formula, space group, system, functional, remark, result
amorphous InGaZnO4 with 6.9 OH per nm², -, "reaction O-H* + InMe2(dmp) → O-InMe(dmp)* + CH4 (first ligand exchange; dmp = 3-dimethylaminopropyl), 1.16 nm² cell", HSE06-D3(BJ)//r2SCAN+rVV10, one patch of a glass that a learned potential made, "calculated E_LUMO − E_HOMO of the thin slab before the step (surface states counted) 3.00 eV; position of the slab's highest filled level on the vacuum scale prior to the reaction step -6.69 eV; slab ε_LUMO referenced to the vacuum level (before reaction) -3.68 eV; calculated thin-slab band gap including surface states at the transition state 2.45 eV; calculated band gap of the thin slab after the reaction step (surface states included, any gas-phase product removed) 2.80 eV; highest occupied orbital energy E_HOMO of the reacted slab (vacuum level at zero, any gaseous product desorbed) -5.93 eV"
"aqueous cleavage of the Si-Ge bond of Si(OH)-Ge at a corner of a ten-atom cage cut from silicon and capped with H, as on a (111) face, with Si elsewhere (a cluster model of SiGe) by HF", -, "3 further explicit waters, etchant at 1 mol/L, associative path", PBE0-D3(BJ)/SMD//B3LYP-D4, this method missed its lab check, "ΔG of the reactant complex vs. separated reactants (25 °C) 12.9 kJ/mol; free energy of TS1 with respect to the isolated reactants at 25 °C (Si–F formation with 2 H transfers) 60.0 kJ/mol; ΔG for forming the first intermediate, an adduct, from the separate reactants at 25 °C 53.3 kJ/mol; Gibbs free energy change at 25 °C from the separated reactants to the second intermediate, with the bond broken and a new group bonded to the central atom 61.9 kJ/mol; Gibbs free energy of the product complex relative to the separated reactants at 25 °C -33.4 kJ/mol"
elementary step POF3* + * → PF3* + O* on Pt(111), -, -, r2SCAN+rVV10//rev-vdW-DF2, "the same calculation in rev-vdW-DF2 missed its lab check; the barrier may be too low, as DFT didn't follow the whole path", reaction barrier measured from the adsorbed reactant 0.58 eV; ETS − E(gas-phase reactant) 0.12 eV
isolated W atom dissolved in a-SiOₓ of composition x = 1.5, -, mean over cells' lowest sites, PBEsol on r2SCAN geometries, not checked against measurements; the glass is a bond-switching model; charge or spin leaves the guest in some cells; inside a band, transition level ε(3+/2+) measured from the VBM -0.94 eV
polar orthorhombic (Pca21) HfO2 with Sn on 6.25% of the cation sites, -, "(111) film at -2% biaxial strain, one quasi-random Hf30Sn2O64 cell, uniform polarization reversal with the polar and spacer layers swapping roles", DFT-r2SCAN, the same calculation in r2SCAN+rVV10 missed its lab check; another path to the same state is lower; real films switch at far lower fields, "Ec,int from the path's maximum slope, forward direction 11.1 MV/cm; intrinsic Ec from the steepest slope of the path (backward) 11.1 MV/cm"
"GaN, layered hexagonal, buckling suppressed by constraint, cation-site dopants Be (16.7%) and Ti (16.7%)", -, "stress-free, one quasi-random Ga32Be8Ti8N48 cell", HSE06 on r2SCAN+rVV10 geometries, not checked against measurements, "valence band offset relative to the wurtzite phase (anion-aligned) 0.80 eV; conduction band minimum relative to that of the wurtzite phase, anion-aligned -0.15 eV"
Ta2N, P-31m, "K migration by the vacancy mechanism, on Ta's site, paired with a vacancy of Ta", DFT-r2SCAN, not checked against measurements; activation energies built on it missed their lab check, "migration energy in the (001) plane 5.15 eV; upper limit on the migration energy for diffusion in all three dimensions 5.44 eV; highest saddle-point energy for solute jumps, relative to the most stable solute–vacancy pair 4.48 eV"
α-cristobalite SiO2(101) with 4.9 single silanols per nm², -, "band of the Hf-O stretch of O bonded to Hf and Zn (mixed with the motion of the slab's own bonds; one mode per cell) at the reacting site after the step Hf-O-H* + ZnEt2 → Hf-O-ZnEt* + C2H6 (earlier: HfCl4 binds at O-H and loses Cl as HCl, then H2O replaces the grafted group's Cl with OH, releasing HCl (three times)), 1.6 nm² cell", rev-vdW-DF2, the product may have lower forms, mean bond distance of the stretching bonds 1.980 Å